At the r²SCAN+rVV10 level, a MgGeO$_3$ (110) [C2/c]/NaYS$_2$ (10$\bar{1}$1) [R$\bar{3}$m] junction shows a W$_{sep}$ of 0.952 J m-2, a shortest interatomic distance across the interface of 2.21 Å and an interface dipole barrier of 0.295 eV.

At the r²SCAN+rVV10 level, Pna21 ZnCl2(010) on P-31m BaSb2O6(11-20) shows a W$_{sep}$ of 0.840 J m-2, a shortest interatomic distance across the interface of 1.89 Å and an interface dipole barrier of 1.02 eV.

According to r²SCAN+rVV10, R-3m PtCoO2(0001) on R-3m AgInO2(01-12) (remark: this method failed a lab check: work of separation) has a W$_{sep}$ of 2.86 J m-2.

According to r²SCAN+rVV10, P4/mmm FePt(101) on I-42d AgAlSe2(101) (remark: this method failed a lab check: work of separation) has a W$_{sep}$ of 1.39 J m-2.

At the r²SCAN+rVV10 level, a NaMgAs (001) [P4/nmm]/CuFeO$_2$ (01$\bar{1}$2) [R$\bar{3}$m] junction shows a W$_{sep}$ of 0.579 J m-2, a shortest interatomic distance across the interface of 2.40 Å and an interface dipole barrier of -1.94 eV.

At the r²SCAN+rVV10 level, R-3m RbHoO2(10-14) on I41/amd TiO2(101) shows a W$_{sep}$ of 0.885 J m-2, a shortest interatomic distance across the interface of 1.76 Å and an interface dipole barrier of -2.29 eV.

According to r²SCAN+rVV10, a CdSe (110) [F$\bar{4}$3m]/Mg$_3$P$_2$ (110) [Ia$\bar{3}$] junction has a W$_{sep}$ of 1.37 J m-2, a shortest interatomic distance across the interface of 2.49 Å and an interface dipole barrier of 0.524 eV.

At the r²SCAN+rVV10 level, a PaIr$_3$ (100) [Pm$\bar{3}$m]/VTc (100) [Pm$\bar{3}$m] junction shows a W$_{sep}$ of 7.44 J m-2, a shortest interatomic distance across the interface of 2.59 Å and a contact potential difference V$_{CPD}$ of 1.30 eV.

At the r²SCAN+rVV10 level, a BaTiO$_3$ (11$\bar{2}$0) [R3m]/Ag$_2$ZnSnS$_4$ (001) [I$\bar{4}$2m] junction, fit 2 shows a W$_{sep}$ of 0.573 J m-2 and a shortest interatomic distance across the interface of 2.20 Å.

At the r²SCAN+rVV10 level, P-6m2 MoC(11-20) on R-3c AlF3(01-12), fit 2 (remark: this method failed a lab check: work of separation) shows a W$_{sep}$ of 0.893 J m-2.

According to r²SCAN+rVV10, a Pd$_2$Si (0001) [P$\bar{6}$2m]/Be (0001) [P6$_3$/mmc] junction, fit 3 has a W$_{sep}$ of 2.98 J m-2, a shortest interatomic distance across the interface of 2.21 Å and a contact potential difference V$_{CPD}$ of -0.663 eV.

At the r²SCAN+rVV10 level, a ZnPtF$_6$ (01$\bar{1}$2) [R$\bar{3}$]/ZnO (10$\bar{1}$0) [P6$_3$mc] junction shows a W$_{sep}$ of 0.787 J m-2, a shortest interatomic distance across the interface of 1.97 Å and an interface dipole barrier of 1.95 eV.

According to r²SCAN+rVV10, a HfS$_3$ (001) [P2$_1$/m]/MgSe$_2$ (110) [Pa$\bar{3}$] junction has a W$_{sep}$ of 0.255 J m-2, a shortest interatomic distance across the interface of 3.22 Å and an interface dipole barrier of -0.515 eV.

At the r²SCAN+rVV10 level, a Pt (111) [Fm$\bar{3}$m]/Sr$_3$V$_2$O$_8$ (0001) [R$\bar{3}$m] junction (remark: this method failed a lab check: work of separation) shows a W$_{sep}$ of 0.752 J m-2.

At the r²SCAN+rVV10 level, a RbTbSe$_2$ (0001) [R$\bar{3}$m]/MgTi$_2$O$_5$ (001) [Cmcm] junction shows a W$_{sep}$ of 0.449 J m-2, a shortest interatomic distance across the interface of 2.80 Å and an interface dipole barrier of -1.83 eV.

According to r²SCAN+rVV10, a Mo$_2$C (010) [Pbcn]/Al (110) [Fm$\bar{3}$m] junction has a W$_{sep}$ of 3.77 J m-2, a shortest interatomic distance across the interface of 1.96 Å and a contact potential difference V$_{CPD}$ of 0.244 eV.

At the r²SCAN+rVV10 level, Pmc21 AlGaN2(010) [wurtzite (10-10)] on I41/amd GdVO4(110) shows a W$_{sep}$ of 1.27 J m-2, a shortest interatomic distance across the interface of 1.90 Å and an interface dipole barrier of 0.433 eV.

According to r²SCAN+rVV10, a CuTe (001) [Pmmn]/Nb$_2$O$_5$ (001) [C2/c] junction (remark: this method failed a lab check: work of separation) has a W$_{sep}$ of 0.252 J m-2.

According to r²SCAN+rVV10, a ScAl$_3$C$_3$ (0001) [P6$_3$/mmc]/ZnGa$_2$O$_4$ (111) [Fd$\bar{3}$m] junction has a W$_{sep}$ of 3.87 J m-2, a shortest interatomic distance across the interface of 2.05 Å and an interface dipole barrier of 0.103 eV.

At the r²SCAN+rVV10 level, a Sc$_5$Si$_3$ (0001) [P6$_3$/mcm]/Mg (0001) [P6$_3$/mmc] junction shows a W$_{sep}$ of 1.64 J m-2, a shortest interatomic distance across the interface of 2.85 Å and a contact potential difference V$_{CPD}$ of -1.40 eV.

According to r²SCAN+rVV10, a HfO$_2$ (101) [P4$_2$/nmc]/RbErS$_2$ (0001) [R$\bar{3}$m] junction has a W$_{sep}$ of 0.203 J m-2, a shortest interatomic distance across the interface of 3.01 Å and an interface dipole barrier of 0.634 eV.

At the r²SCAN+rVV10 level, Fm-3m CrN(100) on F-43m SiC(110) shows a W$_{sep}$ of 3.32 J m-2, a shortest interatomic distance across the interface of 1.84 Å and an interface dipole barrier of -1.81 eV.

According to r²SCAN+rVV10, an InI (001) [Cmcm]/BN (0001) [P6$_3$/mmc] junction has a W$_{sep}$ of 0.255 J m-2, a shortest interatomic distance across the interface of 3.56 Å and an interface dipole barrier of 0.340 eV.

At the r²SCAN+rVV10 level, Sr-terminated SrSnO$_3$ (010) (orthorhombic perovskite structure) with an Au (111) overlayer (remark: this method failed a lab check: a work of adhesion's change between two substrates) shows a W$_{sep}$ of 0.770 J m-2, a W$_{adh}$ (upper limit 2 × metal surface energy) of 0.771 J m-2 and a Young's contact angle of 112 deg.